[HSE06 on r2SCAN+rVV10 geometries] a free-standing (110) film of 3 cation layers cut from rutile (P42/mnm) GeO2, bare (remark: not checked against measurements; the k-mesh can miss a band edge): mean electron affinity χ of the two faces, referenced to the bulk conduction band minimum = 5.69 eV